Compound & Space group & Case & observed & Theory & Remark & Result \\
\hline
ZrTiGe2 & Pmmn & - & - & PET-OMat-S (machine-learned potential) & - & heat of formation -0.6 eV/atom \\
Ga₂SbBr & Cm & - & - & PET-OMAD-S+D3(BJ) (machine-learned potential) & without LO-TO splitting & ω_max(Γ) 253 1/cm \\
Na₄NiPdAs₄ & C2/m & - & - & DFT-PBEsol & - & average volume per atom 21 A^3/atom \\
CaPdCoAs₂ & I4̄m2 & - & - & DFT-PBE & - & volumetric mass density 6.528 g/cm3; ⟨dNN⟩ 2.614 Å; lattice parameter a 4.164 Å; unit-cell edge length c 10.43 Å; average distance from the Pd site to its 4 nearest neighbors 2.464 Å \\
ReCuPt4Ga2 & R-3m & - & - & DFT-r2SCAN & doubtful & net spin moment 0.3 Bohr magnetons per atom \\
Ir₃Co₇ & P3m1 & at 5 GPa & - & DFT (LDA) & - & electronic DOS in a window of about ±0.2 eV centered on the Fermi energy 1.112 states/eV per atom; near-EF spin polarization -12.24 %; highest spin magnetic moment among all atomic sites 1.576 μ_B \\
Zn₃SSeTe & P3m1 & -1.5% biaxial strain in the (0001) plane & - & DFT-PBEsol & - & lattice parameter a 3.967 Å; unit-cell edge length c 9.966 Å; volumetric mass density 5.314 g/cm3; ⟨dNN⟩ 2.401 Å; d_min(Te–first shell) 2.537 Å; first-shell Te bond distance (max.) 2.619 Å \\
CsCl-type YCu & - & - & - & DFT-PBEsol & - & electronic DOS in a window of about ±0.2 eV centered on the Fermi energy 0.597 states/eV per atom; Fermi-surface average of vF 5.725 10⁵ m/s \\
wurtzite GaN & P6₃mc & - & band gap 3.42 eV (direct) & GW (G₀W₀@PBE) & - & calculated energy band gap 3.1 eV \\
CuAl₅ & Pmmn & - & - & DFT-PBEsol & - & calculated energy band gap 0.0 eV \\
Ga2AlPAs2 & I-4m2 & - & - & WC & - & calculated energy band gap 1.3 eV \\
CoPt₃Si₄ & I4mm & - & - & revTPSS & - & electronic DOS in a window of about ±0.2 eV centered on the Fermi energy 0.185 states/eV per atom \\